Computed values

| Crystal | Case | Method | Nitrogen–tantalum bond distance in the defect center [Å] |
|---|---|---|---|
| baddeleyite-type HfO2 | pair made of a N-for-O substitution and a Ta-for-Hf substitution, charge 0, at a 4-fold site of O, C1 symmetry | RPBE at r2SCAN's lattice | 1.980 |